At the HSE06 ΔSCF on r2SCAN+rVV10 geometries level, a B atom (in B2H6; bonded to 3 H, and to O of the surface) of reacted B2H6 (rearranged) on fluorinated wurtzite ZnO(10-10) with 11.9 F per nm² (adsorbed at an areal density of 0.75/nm²) (remark: its lab check passed, but had no case like this; the surface is metastable, as it has a lower form; other products may be lower) shows a BE(B 1s) relative to E_vac of the surface prior to adsorption (single-line experimental calibration) of 196.66 eV.